DFT results

AsC2SnTa4 (P-6m2, #187)
functional: r²SCAN
real part ε1 of the complex permittivity for 633 nm light: -0.20
imaginary dielectric function ε2(633 nm): 19

HfZr2N (Cmc21)
functional: r²SCAN
real part ε1 of the complex permittivity for 633 nm light: 3.9
imaginary dielectric function ε2(633 nm): 23

Mn4Nb3W (Pmmm, #47)
functional: r²SCAN
real part ε1 of the complex permittivity for 633 nm light: 15
imaginary dielectric function ε2(633 nm): 48

OS2Ti6 (C2/m, #12)
functional: r²SCAN
real part ε1 of the complex permittivity for 633 nm light: -1.1
imaginary dielectric function ε2(633 nm): 23

AlAs2Ba (Immm, #71)
functional: r2SCAN+rVV10
real part ε1 of the complex permittivity for 633 nm light: 6.6
imaginary dielectric function ε2(633 nm): 5.0

Zn4Ga (R-3m)
functional: r²SCAN
real part ε1 of the complex permittivity for 633 nm light: -33
imaginary dielectric function ε2(633 nm): 16

W5Mo4Cr (P4/mmm)
functional: r²SCAN
real part ε1 of the complex permittivity for 633 nm light: 2.8
imaginary dielectric function ε2(633 nm): 23

AgAl3Y4 (P4/mmm, #123)
functional: r²SCAN
real part ε1 of the complex permittivity for 633 nm light: -2.9
imaginary dielectric function ε2(633 nm): 28

AuHfIn2 (P4/mmm, #123)
functional: r²SCAN
real part ε1 of the complex permittivity for 633 nm light: 4.3
imaginary dielectric function ε2(633 nm): 29

AgScTe3 (P21/m, #11)
functional: r2SCAN+rVV10
real part ε1 of the complex permittivity for 633 nm light: 15
imaginary dielectric function ε2(633 nm): 8.8

Ag6Zn4Al (Cmcm)
functional: r²SCAN
real part ε1 of the complex permittivity for 633 nm light: -25
imaginary dielectric function ε2(633 nm): 17

AuCu2Pt (P4/mmm, #123)
functional: r²SCAN
real part ε1 of the complex permittivity for 633 nm light: -11
imaginary dielectric function ε2(633 nm): 19